Simulation summary

Task: estimate the G₀W₀@r2SCAN (with r2SCAN's spin-orbit coupling added) result for tetragonal CdAs2 (space group #98).
Answer: calculated direct QP gap (G₀W₀+SOC) 1.54 eV and calculated energy difference between the lowest direct and fundamental quasiparticle gaps (G₀W₀ including spin–orbit coupling) 0.60 eV

Task: estimate the G₀W₀@r2SCAN (with r2SCAN's spin-orbit coupling added) result for GaAlSb2 (space group R3m).
Answer: calculated direct QP gap (G₀W₀+SOC) 0.98 eV and calculated energy difference between the lowest direct and fundamental quasiparticle gaps (G₀W₀ including spin–orbit coupling) 0.00 eV

Q: What does G₀W₀@r2SCAN (with r2SCAN's spin-orbit coupling added) give for zinc-blende GaN?
A: The calculated direct QP gap (G₀W₀+SOC) is 3.29 eV and the calculated energy difference between the lowest direct and fundamental quasiparticle gaps (G₀W₀ including spin–orbit coupling) is 0.00 eV.

Task: estimate the G₀W₀@r2SCAN (with r2SCAN's spin-orbit coupling added) result for Y4In2O9 (space group P21/c).
Answer: calculated direct QP gap (G₀W₀+SOC) 4.29 eV and calculated energy difference between the lowest direct and fundamental quasiparticle gaps (G₀W₀ including spin–orbit coupling) 0.00 eV

Q: What does G₀W₀@r2SCAN (with r2SCAN's spin-orbit coupling added) give for orthorhombic Ba2Sb2O7 (space group #74)?
A: The calculated direct QP gap (G₀W₀+SOC) is 3.77 eV and the calculated energy difference between the lowest direct and fundamental quasiparticle gaps (G₀W₀ including spin–orbit coupling) is 0.39 eV.

Q: What does G₀W₀@r2SCAN (with r2SCAN's spin-orbit coupling added) give for tetragonal AgZn2AlTe4 (space group #121)?
A: The calculated direct QP gap (G₀W₀+SOC) is 2.10 eV and the calculated energy difference between the lowest direct and fundamental quasiparticle gaps (G₀W₀ including spin–orbit coupling) is 0.00 eV.

Task: estimate the G₀W₀@r2SCAN (with r2SCAN's spin-orbit coupling added) result for tetragonal ZnBeTe2 (space group #115).
Answer: calculated direct QP gap (G₀W₀+SOC) 2.98 eV and calculated energy difference between the lowest direct and fundamental quasiparticle gaps (G₀W₀ including spin–orbit coupling) 0.24 eV

Task: estimate the G₀W₀@r2SCAN (with r2SCAN's spin-orbit coupling added) result for monoclinic K5SnAs3 (space group #14).
Answer: calculated direct QP gap (G₀W₀+SOC) 1.59 eV and calculated energy difference between the lowest direct and fundamental quasiparticle gaps (G₀W₀ including spin–orbit coupling) 0.00 eV